We ran DFT (LDA) on Ge3SiO8 (C2/m) and found that its theoretical smallest valence-to-conduction band gap at the same k-point is 1.581 eV.
When CdSn3S4 (P4mm) (under 6 GPa) is calculated with DFT (LDA), the D(E) averaged from about 0.2 eV below to about 0.2 eV above EF is 0.262 states/eV per atom.
We ran PBE+U on Tb2VFeO6 (P21/c) and found that its unit cell dimension a is 5.345 Å, its unit-cell parameter b is 5.674 Å, its lattice constant c is 9.367 Å and its β (conventional cell) is 124.6 degrees.
We ran DFT (PBEsol) on tetragonal rutile VO2 (-0.5% isotropic strain within the (001) plane) (remark: doubtful) and found that its D(E) averaged from about 0.2 eV below to about 0.2 eV above EF is 0.833 states/eV per atom, its elastic strain energy is 0.812 meV atom⁻¹ and its mean biaxial stress (tension positive) is -2.207 GPa.
We ran rev-vdW-DF2 on Pd2CuSn (P-6m2) and found that its mean atomic volume is 18.1 Å3/atom.
When AgAlZr2O6 (P4/mmm) (in the AgAlTi2O6 lattice) is calculated with DFT (PBE), the average nearest-neighbor distance is 2.058 Å and the average distance from the Zr site to its 6 nearest neighbors is 1.959 Å.
When TaNbAsP (Imm2) (uniaxial strain ε = -0.8% along [010]) is calculated with PET-OMat-S (machine-learned potential), the mean atomic volume is 16.8 Å3/atom.
We ran DFT (r2SCAN) on Pb2ZrTiO6 (P4/mmm) and found that its theoretical band-gap energy is 2.03 eV.
We ran DFT (PBEsol) on NbRu (P4/mmm) (uniaxial strain ε = -1% along [110]) and found that its wavenumber of the lowest-lying optical phonon at the Brillouin zone centre (negative if imaginary) is 137.5 1/cm.
We ran DFT (PBEsol) on InAl5N6 (P3m1) and found that its E_form is -1.19 eV per atom.
When SnNbMoSe6 (P3m1) (under 2 GPa) is calculated with rev-vdW-DF2, the relative change in volume ΔV/V0 is -4.369 %.
We ran MACE-MPA-0 (machine-learned potential) on Sr2ZrRuO6 (I4/m) and found that its wavenumber of the lowest-lying optical phonon at the Brillouin zone centre (negative if imaginary) is -44.51 1/cm.
When MnFe2CoNi8 (P4/mmm) ([001] axis strained by -4.5%, remaining dimensions unchanged) is calculated with MEAM (force field), the elastic strain energy is 20.97 meV atom⁻¹ and the longitudinal stress in uniaxial tension (+) or compression (−) is -13.80 GPa.
We ran DFT (r2SCAN) on Ga2AsSb (R3m) (+3% uniaxial strain along [0001]) and found that its mean atomic volume is 26.3 Å3/atom.
When Ba2LaAg3O6 (P4/mmm) is calculated with DFT (PBEsol), the mean atomic volume is 17.2 Å3/atom.
We ran DFT (r2SCAN) on K3W4O12 (Im-3m) (uniaxial strain ε = -1% along [001]) and found that its theoretical band-gap energy is 0.00 eV.
When Ga5N2P2As (R3m) (+1% uniaxial strain along [0001]) is calculated with DFT (PBE), the ⟨ε⊥⟩ is -0.214 %.
We ran DFT (PBE) on SnSi3O8 (C2) (-1% isotropic strain within the (001) plane) and found that its theoretical smallest valence-to-conduction band gap at the same k-point is 3.438 eV.
We ran optB88-vdW on CuInI4 (R-3m) and found that its E_form is -0.63 eV per atom.
When LiOsO3 (R-3c) (-1.5% isotropic strain within the (0001) plane) is calculated with DFT (PBEsol), the mean atomic volume is 9.6 Å3/atom.
When FePtPdNi (Pmmm) (+0.75% isotropic strain within the (010) plane) is calculated with DFT (LDA), the D(E) averaged from about 0.2 eV below to about 0.2 eV above EF is 0.955 states/eV per atom, the mean Fermi velocity ⟨vF⟩ is 3.054 10⁵ m/s, the spin polarization P close to the Fermi level is -57.55 %, the max. atomic spin moment ms is 3.111 μB, the elastic strain energy is 1.162 meV atom⁻¹ and the mean biaxial stress (tension positive) is 1.881 GPa.
We ran hybrid DFT (HSE06) on Pb2ZrSnO6 (Amm2) (remark: doubtful: it includes the strain energy of another functional's geometry) and found that its E − E(Pmm2 ordering) is -6.637 meV atom⁻¹.
When BaMnPAs (I4/mmm) (under 0.5 GPa) is calculated with DFT (PBEsol), the net magnetization is 0.00 μB per atom.
We ran rev-vdW-DF2 on Pb3NbPO8 (R3m) (on the lattice of Pb3VPO8) and found that its average nearest-neighbor distance is 1.867 Å and its average distance from the Nb site to its 4 nearest neighbors is 1.831 Å.